1. InBr3 (R-3), Zr on In's site: r2SCAN+rVV10 with HSE06 band edges emission width at 300 K (hole capture at charge 0) 0.38 eV
2. cation-ordered rock-salt Li3NbO4, nitrogen-on-oxygen substitution (N(O)), 8c position, (x, y, z) = (0.11, 0.11, 0.11): r2SCAN with HSE06 band edges (remark: further charges may be stable) emission width at 300 K (electron capture at charge 0) 0.70 eV
3. BaGa(BO3)F2 (P63/m, #176), beryllium-on-boron substitution (Be(B)): r2SCAN with HSE06 band edges emission width at 300 K (electron capture at charge 0) 0.81 eV
4. Sr6CaZr(BO3)6 (R-3, #148), beryllium-on-boron substitution (Be(B)): r2SCAN with HSE06 band edges emission width at 300 K (electron capture at charge 0) 0.80 eV
5. P4ON6 (Pnnm), S on N's site, site 8h at 0.18 0.88 0.3: r2SCAN with HSE06 band edges (remark: further charges may be stable) emission width at 300 K (hole capture at charge -1) 0.73 eV
6. ordered AlSb0.125As0.875 (F-43m, #216), antisite arsenic on the aluminum sublattice (As(Al)), 16e (0.13, 0.13, 0.13): r2SCAN with HSE06 band edges emission width at 300 K (hole capture at charge 0) 0.22 eV
7. ZnAl2GeN4 (I-42m, #121), nitrogen vacancy (V(N)): r2SCAN with HSE06 band edges emission width at 300 K (hole capture at charge 0) 0.54 eV
8. Ta2O3(TeO3)2 (P21/c), interstitial Te: r2SCAN with HSE06 band edges (remark: further charges may be stable) emission width at 300 K (electron capture at charge +3) 0.58 eV
9. ordered Hf0.875Ti0.125O2 (P1, #1), fluorine-on-oxygen substitution (F(O)), 1a position with (x, y, z) = (0.35, 0.71, 0.39): r2SCAN with HSE06 band edges (remark: further charges may be stable) emission width at 300 K (hole capture at charge 0) 0.60 eV
10. ZnAl2O4 spinel (Fd-3m), Zn vacancy: r2SCAN with HSE06 band edges emission width at 300 K (electron capture at charge -1) 0.77 eV
11. Ag2Al2TeS3 (C2, #5), antisite tellurium on the sulfur sublattice (Te(S)), 4c position, (x, y, z) = (0.25, 0.29, 0.7): r2SCAN with HSE06 band edges emission width at 300 K (electron capture at charge +1) 0.23 eV
12. α-B (R-3m), B vacancy, site 18h at 0.14 0.86 0.14: r2SCAN with HSE06 band edges emission width at 300 K (electron capture at charge 0) 0.32 eV
13. cubic Sc2O3 (Ia-3, #206), oxygen vacancy (V(O)): HSE emission width at 300 K (hole capture at charge +1) 0.68 eV
14. BaSi2P2 (P42mc, #105), carbon-on-phosphorus substitution (C(P)): r2SCAN with HSE06 band edges emission width at 300 K (electron capture at charge 0) 0.35 eV
15. paratellurite (TeO2), tin-on-tellurium substitution (Sn(Te)): HSE (remark: further charges may be stable) emission width at 300 K (hole capture at charge -1) 0.66 eV
16. Ba3Al(BO3)3 (R-3, #148), magnesium-on-aluminum substitution (Mg(Al)), 3a position with (x, y, z) = (0, 0, 0): r2SCAN with HSE06 band edges (remark: further charges may be stable) emission width at 300 K (electron capture at charge 0) 0.77 eV